Calculated properties

crystal  symmetry  system  theory  remark  result
a-Ga-Zn-O (cation ratio Ga:Zn = 1:2)  -  Zn atom (with a share of the trapped electrons; neighbours O at 1.92, 2.02 and 2.26 Å; nearest metal Ga at 2.38 Å; 4.93 Å from the defect) at an O vacancy holding one H (charge -1; as H on metal; the missing O was bonded to 1 Ga and 2 Zn; nearest metals Zn at 1.3 Å, Zn at 2.0 Å, Ga at 2.7 Å, Ga at 3.2 Å and Ga at 3.4 Å)  HSE06 on r2SCAN geometries  such values missed their lab check; a learned potential made the glass; metals trap two of the electrons, and in HSE06 such forms are almost never as stable as charge +1  ⁶⁷Zn quadrupole coupling constant (C_Q) 33.9 MHz; quadrupolar asymmetry parameter η_Q 0.89
a-Ga-Zn-O (cation ratio Ga:Zn = 1:5)  -  Zn atom (bonded to 4 O at 1.92 to 2.06 Å), defect-free, melt-quenched sample 5  HSE06 on r2SCAN geometries  such values missed their lab check; a learned potential made the glass; the sign means little, as η is near 1  ⁶⁷Zn quadrupole coupling constant (C_Q) -27.0 MHz
α-quartz SiO₂(0001) slab with a geminal hydroxyl coverage of 9.7 OH/nm²  -  ordered monolayer of the aminosilane C11H19NSi (O-H* + R-SiMe2(NMe2) → O-SiMe2R* + HNMe2, R = benzyl), 3.25 molecules per square nanometre, with 2 in the computational cell  rev-vdW-DF2  this kind of calculation missed its lab check; such changes were mostly too negative  surface-dipole contribution to the work function change on coating (vacuum-level step, no band bending) -1.10 eV
amorphous In-Ga-Zn oxide (In:Ga:Zn = 10:1:1)  -  O atom (bonded to 2 In and 1 Zn; 3.26 Å from the defect) at an O vacancy (charge 0; the missing O was bonded to 3 In and 1 Zn; nearest metals In at 2.1 Å, In at 2.1 Å, Zn at 2.6 Å, In at 2.9 Å and Zn at 3.7 Å)  r2SCAN meta-GGA  such values missed their lab check; a learned potential made the glass  ¹⁷O quadrupole coupling constant (C_Q) -5.27 MHz; quadrupolar asymmetry parameter η_Q 0.75
fluorinated (1̄11) face of monoclinic-phase HfO₂ carrying 18.3 fluorine atoms per square nanometer  -  C atom (bonded to H, N and 2 C; one of 2 alike) of intact adsorbed SiH3(NiPr2), adsorbed at an areal density of 0.76/nm²  PBEsol ΔSCF on r2SCAN+rVV10 geometries  not checked against measurements; the surface is metastable, as it has a lower form; a bond of the surface opens  core-level C 1s binding-energy shift (relative to C bonded to H, N and 2 C in gaseous SiH3(NiPr2)) -0.01 eV
(0001) surface of α-Al₂O₃, hydroxylated with 15.3 bridging OH per nm²  -  reaction O-H* + Ti(OEt)4 → O-Ti(OEt)3* + EtOH (first ligand exchange), 1.37 nm² supercell  HSE06-D3(BJ)//r2SCAN+rVV10  not checked against measurements  initial-state adsorption energy ΔE_ads (negative if energetically favourable) -1.72 eV; energy of the separated products relative to the separated reactants -1.12 eV; reaction energy ΔE at the best site sampled, with reactants and products at infinite separation -1.42 eV; reaction energy ΔE_r before product desorption, referenced to the separated reactants -1.91 eV; energy of desorption of the volatile reaction product 0.79 eV
a single Pd adatom at an A step (with a square microfacet) of Ir(111)  -  -  transition-state theory on PBEsol with r2SCAN+rVV10's prefactor  the same calculation in r2SCAN+rVV10 missed its lab check on barriers  single-path hop rate of a step-attached adatom along the step foot at 25 °C 6.4 s⁻¹; single-path hop rate of a step-attached adatom along the step foot at 100 °C 1600 s⁻¹; single-path hop rate of a step-attached adatom along the step foot at 250 °C 850000 s⁻¹; single-path hop rate of a step-attached adatom along the step foot at 400 °C 2.8e+07 s⁻¹
clean Si(100)-p(2×2) asymmetric-dimer surface after addition of 13.5 F/nm²  -  one impact of a neutral 25 eV He atom, perpendicular incidence, path 0.72 Å from F lying 1.0 Å above the top and 1.81 Å from Si lying 0.2 Å below the top, slab temperature 0 K, at the time of largest force on the projectile  r2SCAN+rVV10 on r2SCAN geometries  not checked against measurements; one trajectory, not a mean  P.E. w.r.t. the resting slab and a non-interacting projectile 15.24 eV
4H-SiC  P6₃mc  Be_Si-Hᵢ, 4H polytype, charge 0, spin 1/2, on the quasi-cubic site of Si, about C1 symmetry, nucleus: C with 3 Si at 1.86 to 1.87 Å and 1 Be at 1.93 Å, with the most spin  r2SCAN on HSE06 geometries  -  Voronoi spin population of the atom 0.210 electrons
cyclo[CCCH₂CHCHCHCHCH]_ads → cyclo[CCCH₂CHCCHCHCH]_ads + H_ads at the rhodium (100) surface  -  -  optB88-vdW//rev-vdW-DF2  not checked against measurements  reaction energy for separately adsorbed reactants and products 0.11 eV
HfN  Fm-3m  Y migration by the vacancy mechanism, on Hf's site, paired with a vacancy of Hf  r2SCAN meta-GGA  not checked against measurements; activation energies built on it missed their lab check  migration energy for three-dimensional diffusion 4.67 eV; highest transition-state energy among the impurity hops, referenced to the ground-state impurity–vacancy complex 4.35 eV
gaseous CHF2O  -  name: difluoromethoxy radical  binary-encounter-Bethe (BEB) theory on G0W0 levels//ωB97X-D3(BJ)  not checked against measurements  k_iz (Maxwellian, T_e = 2 eV) 1.5e-17 m³/s; k_iz (Maxwellian, T_e = 3 eV) 2.5e-16 m³/s; k_iz (Maxwellian, T_e = 5 eV) 2.8e-15 m³/s; k_iz (Maxwellian, T_e = 10 eV) 2.3e-14 m³/s